Calculations on Ta3VSe10 [Pm] with HSE06+D3 yield an avg. distance from V to its 5 NNs of 2.393 Å and an avg. distance from Ta to its 5 NNs of 2.500 Å.